Simulation summary

| formula | system | functional | remark | energy of a hydroxyl group with two neighbouring trapped electrons, referenced to the hydride (net charge -1) [eV] |
|---|---|---|---|---|
| interstitial H in amorphous In2O3 (in cells of 150 atoms) | mean over sites | r2SCAN | a learned potential made the glass; not checked against measurements; some of its traps are shallow in r2SCAN, and may ionise in a larger cell | -0.18 |